Within PBE+D3(BJ), ordered Hf₀.₅Zr₀.₅SeTe (C2/m, monoclinic) (2/2 superlattice) is found to have a density of states within about 0.4 eV of the Fermi level of 0.238 states/eV per atom. Within LDA, Mn₂Cd₂AsPI₂ (P3m1, trigonal) (2/2 superlattice) (remark: doubtful: it includes the strain energy of another functional's geometry) is found to have an energy of formation of 0.06 eV per atom. GeSiCSn (P3m1, trigonal) was studied in r2SCAN+rVV10 (remark: doubtful: it includes the strain energy of another functional's geometry), where its energy of formation equals 0.35 eV per atom. Within rVV10, TiGaAl₂Sb₂As₂ (Pmm2, orthorhombic) (4/4 superlattice) (remark: doubtful) is found to have a density of states within about 0.4 eV of the Fermi level of 0.432 states/eV per atom and a spin polarisation near the Fermi level of 74.30 %.